First-principles data

amorphous Ga-Zn-O with Ga:Zn = 1:5, Zn atom (with a share of the trapped electrons; neighbours O at 1.95 and 2.13 Å; H at 1.64 Å; nearest metal Zn at 2.40 Å; 1.6 Å from the defect) at an O vacancy holding one H (charge -1; as H on metal; the missing O was bonded to 1 Ga and 3 Zn; nearest metals Zn at 1.6 Å, Zn at 2.2 Å, Zn at 2.2 Å, Ga at 2.3 Å and Zn at 3.3 Å) / r2SCAN meta-GGA (remark: a learned potential made the glass; it may ionize in a larger cell; metals trap two of the electrons, and in HSE06 such forms are almost never as stable as charge +1) / gain ΔNs in sphere-integrated s-state occupation, referenced to the same atom in the defect-free system 0.10